First-principles data

Calculations on C12H8Br2AuN4 in No. 2 with DFT (PBEsol) (remark: doubtful: the average over energy may be far from the value at the Fermi level itself, and can even change the other way) yield a density of electronic states g(E) within roughly 0.4 eV on either side of the Fermi level of 0.107 states/eV per atom.

Calculations on Cd2SnCaO4 in No. 39 with HSE06 hybrid DFT (remark: doubtful: it includes the strain energy of another functional's geometry) yield a configurational energy (Pmm2 ordering taken as zero) of -7.020 meV/atom.